Calculated properties

We ran r2SCAN+U on CoK2P4O12 (Cc) and found that its Pugh's ratio B/G is 1.55, its vl is 5.08 km/s, its transverse speed of sound is 2.99 km/s, its Debye-averaged speed of sound is 3.31 km/s, its Debye temp. is 412 K and its minimum phonon thermal conductivity is 1.1 W m⁻¹ K⁻¹.